{"compound": "α-quartz SiO2(10-10) with a vicinal silanol density of 7.6 nm⁻²", "system": "etch step (*O)2Si(OH)2 + H2O(g) → (*O)Si(OH)3 + *OH (H2O breaking the Si-O back bond, with a neighbouring group of the surface as the proton's relay; once the site has reacted with 1 H2O), periodic slab with a lateral area of 1.31 nm²", "method": "r2SCAN+rVV10", "out-of-plane dipole change per cell with the reaction products still adsorbed (relative to the surface before reaction, positive outwards) [e Å]": 0.10}
{"compound": "Ge(111) with a monolayer of H (one on each outermost Ge atom)", "system": "etch step (*Ge)GeF3 + HF(g) + H2O(g) → *GeH + GeF4(g) + H2O(g) (HF breaking the last Ge-Ge back bond, with H2O as the proton's relay; once the site has reacted with 2 HF), periodic slab with a lateral area of 1.25 nm²", "method": "r2SCAN+rVV10", "remark": "may include the relief of strain in an etched pit; other bonds change too; the product probably lies well above its usual form", "change in supercell dipole along the outward surface normal, from the pre-reaction surface to the post-reaction surface free of gaseous products [e Å]": 0.56}
{"compound": "Cl-Si(100) surface (2×1, 1 Cl on each dimer atom)", "system": "etch step ClF(g) → Cl (on the site's neighbour Si and a further Si) + F (on the site's own Si), with the surface's Si-Si parted, and Si-Cl formed (the first reaction of ClF near the Si-Si dimer bond of (*Si)2(*SiCl)SiCl), periodic slab with a lateral area of 1.18 nm²", "method": "r2SCAN+rVV10", "remark": "a state is metallic, and so sensitive to the k-mesh", "change in surface-normal dipole per cell at the TS vs. the pre-reaction surface (outward positive) [e Å]": -0.22, "Hirshfeld charge at the saddle point on the Si atom taking part in the reaction [e]": 0.11, "Hirshfeld charge at the saddle point on the F atom taking part in the reaction [e]": -0.16, "Hirshfeld charge at the saddle point on the Cl atom taking part in the reaction [e]": -0.05}